First-principles data

1. Pb2ScOsO6 (space group Ima2): r2SCAN meta-GGA largest site-resolved magnetic moment 0.79 Bohr magnetons, volume magnetization μ0M 0.00 T, abs(P(EF)) 0.00 %
2. tetragonal Ca4TiO5 (space group I-4): r2SCAN+U largest site-resolved magnetic moment 1.30 Bohr magnetons, volume magnetization μ0M 0.00 T, magnetic energy difference ΔE = E_other − EFM (lowest-energy other order) -60 meV per magnetic atom
3. cubic Co5Ni3 (space group Pn-3m): r2SCAN meta-GGA largest site-resolved magnetic moment 2.09 Bohr magnetons, volume magnetization μ0M 1.57 T, abs(P(EF)) 71 %, magnetic energy difference ΔE = E_other − EFM (lowest-energy other order) 112 meV per magnetic atom
4. tetragonal Fe2AsN (space group P4/mmm): r2SCAN meta-GGA largest site-resolved magnetic moment 2.59 Bohr magnetons, volume magnetization μ0M 0.00 T, abs(P(EF)) 0.00 %, magnetic energy difference ΔE = E_other − EFM (lowest-energy other order) -150 meV per magnetic atom
5. orthorhombic Mn2Si3O8 (space group P222_1): r2SCAN meta-GGA largest site-resolved magnetic moment 3.95 Bohr magnetons, volume magnetization μ0M 0.00 T, magnetic energy difference ΔE = E_other − EFM (lowest-energy other order) -224 meV per magnetic atom
6. Fe2Co2B (space group Amm2): r2SCAN meta-GGA (remark: the magnetic order is undecided) largest site-resolved magnetic moment 3.09 Bohr magnetons, volume magnetization μ0M 2.02 T, abs(P(EF)) 28 %, magnetic energy difference ΔE = E_other − EFM (lowest-energy other order) 1 meV per magnetic atom [expt.: Fe2Co2B (amorphous): saturation magnetisation = 1.499 T]
7. monoclinic ScHf2TiFe4Sn4 (space group Pm): r2SCAN meta-GGA largest site-resolved magnetic moment 2.65 Bohr magnetons, volume magnetization μ0M 0.01 T, abs(P(EF)) 12 %, magnetic energy difference ΔE = E_other − EFM (lowest-energy other order) -72 meV per magnetic atom
8. monoclinic FeGeTe3 (space group Cc): r2SCAN+rVV10 largest site-resolved magnetic moment 3.19 Bohr magnetons, volume magnetization μ0M 0.00 T, magnetic energy difference ΔE = E_other − EFM (lowest-energy other order) -119 meV per magnetic atom
9. rhombohedral V2Be17 (space group R-3m): r2SCAN meta-GGA largest site-resolved magnetic moment 1.26 Bohr magnetons, volume magnetization μ0M 0.00 T, abs(P(EF)) 0.00 %, magnetic energy difference ΔE = E_other − EFM (lowest-energy other order) -78 meV per magnetic atom
10. rhombohedral Cu5(BO3)Se (space group R32): r2SCAN+rVV10 (remark: the magnetic order is undecided) largest site-resolved magnetic moment 0.35 Bohr magnetons, volume magnetization μ0M 0.11 T, abs(P(EF)) 55 %, magnetic energy difference ΔE = E_other − EFM (lowest-energy other order) 4 meV per magnetic atom
11. tetragonal MnNbN (space group P4/nmm): r2SCAN meta-GGA largest site-resolved magnetic moment 2.85 Bohr magnetons, volume magnetization μ0M 0.00 T, abs(P(EF)) 0.00 %, magnetic energy difference ΔE = E_other − EFM (lowest-energy other order) -138 meV per magnetic atom
12. YCo3Al2 (space group P6/mmm): GGA-PBEsol (remark: the magnetic order is undecided) largest site-resolved magnetic moment 0.56 Bohr magnetons, volume magnetization μ0M 0.00 T, abs(P(EF)) 0.00 %, magnetic energy difference ΔE = E_other − EFM (lowest-energy other order) -1 meV per magnetic atom
13. triclinic Mo3BN5 (space group P-1): r2SCAN meta-GGA largest site-resolved magnetic moment 0.84 Bohr magnetons, volume magnetization μ0M 0.00 T, abs(P(EF)) 0.00 %, magnetic energy difference ΔE = E_other − EFM (lowest-energy other order) -99 meV per magnetic atom
14. monoclinic SrV3Si2 (space group P2/m): r2SCAN meta-GGA largest site-resolved magnetic moment 0.94 Bohr magnetons, volume magnetization μ0M 0.00 T, abs(P(EF)) 0.00 %, magnetic energy difference ΔE = E_other − EFM (lowest-energy other order) -11 meV per magnetic atom
15. FeRhGa2 (space group I4/mmm): r2SCAN meta-GGA largest site-resolved magnetic moment 2.52 Bohr magnetons, volume magnetization μ0M 0.00 T, abs(P(EF)) 0.00 %, magnetic energy difference ΔE = E_other − EFM (lowest-energy other order) -178 meV per magnetic atom
16. Sr8Ru4WTeO24 (space group P2/m): r2SCAN meta-GGA largest site-resolved magnetic moment 1.31 Bohr magnetons, volume magnetization μ0M 0.00 T, magnetic energy difference ΔE = E_other − EFM (lowest-energy other order) -54 meV per magnetic atom